First-principles data

[r2SCAN+rVV10] Bi1 Rb1 Se1 Te1 (space group R3m): mean electron mass = 0.18 m_e
[DFT-r2SCAN] Mg2SiGeAs4 (space group I-4): mean electron mass = 0.53 m_e
[DFT (LDA)] FrRbNa2OBr2 (space group I4mm): mean electron mass = 0.28 m_e
[DFT (LDA)] Rb3Br2Cl (space group Cmcm): mean electron mass = 0.38 m_e
[DFT-PBEsol] magnesium metaborate (space group C2/c): mean electron mass = 0.56 m_e
[DFT-r2SCAN] BaCdO2 (space group R-3m): mean electron mass = 0.30 m_e
[DFT-PBEsol] Lu1 S1 Te3 Tl2 Y1 (space group Pm) (remark: doubtful): mean electron mass = 0.72 m_e
[DFT-r2SCAN] CdAc2O4 (space group I4/mmm): mean electron mass = 0.53 m_e
[r2SCAN-L] ordered In0.6Al0.4P0.6As0.4 (space group R3m): mean electron mass = 0.10 m_e
[DFT-r2SCAN] Ca2 Na1 O1 Sb1 (space group P4/mmm): mean electron mass = 0.19 m_e
[DFT-PBEsol] Ba3 O1 Se2 (space group P-3m1): mean electron mass = 0.41 m_e
[DFT-r2SCAN] ordered Lu2Te0.5S2.5 (space group Pm): mean electron mass = 0.65 m_e
[BLYP] Cd1 Na2 Te2 (space group P3m1): mean electron mass = 0.10 m_e
[DFT (LDA)] ordered Hg0.25Cd0.75S0.75Se0.25 (space group R3m): mean electron mass = 0.05 m_e
[DFT-PBEsol] Cl5 K2 S1 Ta1 (space group I4mm) (remark: doubtful): mean electron mass = 1.29 m_e
[DFT-r2SCAN] Ca1 La2 O6 Zr1 (space group R-3) (remark: doubtful): mean electron mass = 3.51 m_e